trigonal ordered HgW<sub>1.5</sub>Mo<sub>0.5</sub>Se<sub>3</sub>S (P-3m1), temperature: 600, bands: hse06, doping: 19 / Boltzmann transport at a constant relaxation time (r²SCAN's bands fitted to HSE06's, with spin-orbit coupling) / Seebeck coefficient with 10¹⁹ electrons per cm³ at 600 K from the bands alone: -475 μV/K / conductivity mass with 10¹⁹ electrons per cm³ at 600 K: 0.40 mₑ / complexity factor with 10¹⁹ electrons per cm³ at 600 K: 11.5 / peak power factor with electrons at 600 K for 10 fs: 76.3 μW/(cm K²) / peak power factor with electrons at 600 K for 10 fs along the best axis: 104.4 μW/(cm K²) / ratio of the best axis's peak power factor with electrons at 600 K to the worst axis's at that doping: 5.1
cubic LiSb<sub>2</sub> (Fm-3m) / r²SCAN+rVV10 / bulk modulus: 50 GPa